Computed values

## ordered Hf0.75Zr0.25O2 in Pm, #6
r2SCAN results
⟨ε∞⟩: 5.428
polarization-averaged long-wavelength refractive index: 2.330